crystal; symmetry; functional; result
monoclinic PbHgCl4; C2/c, No. 15; r2SCAN+rVV10; formation energy from the elements -1.13 eV atom⁻¹
orthorhombic CuZn; Pnma, No. 62; r2SCAN meta-GGA; "absolute value of the nuclear quadrupole coupling constant of zinc 1.97 MHz; highest zero-field quadrupole resonance frequency of the Zn nuclei 0.585 MHz"
orthorhombic bis(methylammonium) hexafluorosilicate; Pnnm, No. 58; r2SCAN+rVV10; formation energy from the elements -1.31 eV atom⁻¹
tetragonal ScPd5Al; P4/mmm, No. 123; r2SCAN meta-GGA; "shear modulus of elasticity 55.3 GPa; Young's modulus 148 GPa; Poisson ratio 0.34; calculated density 9.00 g/cm^3; bulk modulus of elasticity 151 GPa; universal elastic anisotropy (AU) 0.43"
tetragonal Mg5Pd4Sn; P4/mmm, No. 123; r2SCAN meta-GGA; "interband part of Im ε(ω) at a photon energy of 3 eV 5.9; interband part of Im ε(ω) at a photon energy of 5 eV 4.0"
rhombohedral Ba2AlTe3O12; R-3m, No. 166; r2SCAN meta-GGA; "L* value 33; a* (CIELAB colour) -2; CIELAB yellow-blue coordinate b* -8; chroma C* 8"
monoclinic Na3InPa2Te6; C2/m, No. 12; r2SCAN+rVV10; "mean Bader basin volume V_Bader of Na 10.4 Å³; mean Bader basin volume V_Bader of In 28.3 Å³; mean Bader basin volume V_Bader of Pa 23.9 Å³; mean Bader basin volume V_Bader of Te 48.0 Å³"
cubic HfPdAuZn; F-43m, No. 216; r2SCAN meta-GGA; "L* value 70; a* (CIELAB colour) 21; CIELAB yellow-blue coordinate b* 8; chroma C* 23"
monoclinic KPdI6; C2/m, No. 12; r2SCAN+rVV10; calculated E_gap 0.00 eV
BaTa2O6; Pbam; r2SCAN + SOC; "spin splitting ΔEVB 0.00 meV; α (VB spin splitting) 0.00 eV Å; conduction-band spin splitting Δc 0.00 meV; linear spin-splitting coefficient of the conduction band 0.00 eV Å"
hexagonal Nd2RhSi3; P6/mmm, No. 191; r2SCAN meta-GGA; "plasma energy ħω_p 2.99 eV; RMS Fermi velocity 3.95 ×10⁵ m/s; bulk resistivity × electron mean free path 24.6 ×10⁻¹⁶ Ω m²; minimum plasma energy ħω_p 2.96 eV; highest plasma frequency ωp in any direction 3.05 eV; resistivity × MFP along the best axis 23.0 ×10⁻¹⁶ Ω m²"
tetragonal Ba2RhPd3Sb4; P-4m2, No. 115; r2SCAN meta-GGA; "Ba 5d partial density of states at the Fermi level per eV per Ba atom 0.48; Rh 4d partial density of states at the Fermi level per eV per Rh atom 1.04; Pd 4d partial density of states at the Fermi level per eV per Pd atom 0.31; Sb 5s partial density of states at the Fermi level per eV per Sb atom 0.054; Sb 5p partial density of states at the Fermi level per eV per Sb atom 0.51"